Computed values

Within GGA-PBEsol, Bi4SnSiO10 in Cm (remark: doubtful: the cell and its end members may not have kept one structure) is found to have a mixing energy relative to Bi2SiO5 and Bi2SnO5 in the Cmc21 structure of 6.521 meV atom⁻¹.